Computed values

Q: What does DFT (r2SCAN) give for Np3(SH)S5 (Cmc2_1)?
A: The calculated band gap of the insulating spin channel is 1.64 eV.

Q: What does r²SCAN+rVV10 give for K3NpV2Se6 (C2/m)?
A: The calculated band gap of the insulating spin channel is 2.48 eV.

Task: estimate the DFT (r2SCAN) result for Ra2ZnReO6 (Fm-3m).
Answer: calculated band gap of the insulating spin channel 2.90 eV

Task: estimate the DFT (r2SCAN) result for Cs3RbCa2F9 (P-3m1).
Answer: calculated band gap of the insulating spin channel 7.67 eV